DFT results

GGA-PBEsol gives a 2-atom Cu cluster on Si(100)-(2×1), with one NH2 and one H on each dimer, and every NH2 on the same side of the row (unreacted with the surface) (remark: the same calculation in r2SCAN+rVV10 missed its lab check; may include a change of the surface itself; an atom lies within the surface; rests on an intact structure that is metastable against reacting with the surface; the heaped form may be barely stable, or a saddle) an energy of the non-flat (heaped or upright) geometry referenced to the flat-lying geometry of 0.44 eV. rev-vdW-DF2 gives Re_4 cluster on the clean m-HfO2(-111) surface (unreacted adsorbed state) (remark: the same calculation in r2SCAN+rVV10 missed its lab check; rests on an intact structure that is metastable against reacting with the surface) an energy of the non-flat (heaped or upright) geometry referenced to the flat-lying geometry of 0.37 eV. GGA-PBEsol gives 4-atom rhenium cluster on an unsupported MoS2 monolayer with one out of 16 upper-layer S atoms missing (unreacted adsorbed state) (remark: the same calculation in r2SCAN+rVV10 missed its lab check; rests on an intact structure that is metastable against reacting with the surface; the flat form isn't level) an energy of the non-flat (heaped or upright) geometry referenced to the flat-lying geometry of -1.85 eV. r2SCAN+rVV10 predicts that a supported Au_3 cluster on W(110) with a half-monolayer (2×1) adlayer of O in 3-fold hollows (unreacted adsorbed state) (remark: this method missed its lab check) has an energy of the non-flat (heaped or upright) geometry referenced to the flat-lying geometry of 0.79 eV. r2SCAN+rVV10 gives the Mg_2 cluster on α-cristobalite SiO2(101) (2.4 OSiMe3/nm², 2.4 OH/nm²) (unreacted adsorbed state) (remark: this method missed its lab check; an atom lies within the surface) an energy of the non-flat (heaped or upright) geometry referenced to the flat-lying geometry of -0.07 eV. r2SCAN+rVV10 gives Re_5 on clean TaC(100) (unreacted adsorbed state) (remark: this method missed its lab check) an energy of the non-flat (heaped or upright) geometry referenced to the flat-lying geometry of -0.72 eV. HSE06+D3(BJ)//r2SCAN+rVV10 predicts that Zn_6 adsorbed on pristine β-Si3N4(0001) (unreacted adsorbed state) (remark: the same calculation in r2SCAN+rVV10 missed its lab check; the surface is metastable, as it has a lower form; the flat form isn't level) has an energy of the non-flat (heaped or upright) geometry referenced to the flat-lying geometry of 0.96 eV. r2SCAN+rVV10 predicts that a 5-atom Sb cluster on Ru(0001), with a quarter layer of O in hcp hollows (2×2) (unreacted with the surface) (remark: this method missed its lab check; the slab's magnetism may be an artefact) has an energy of the non-flat (heaped or upright) geometry referenced to the flat-lying geometry of 1.98 eV.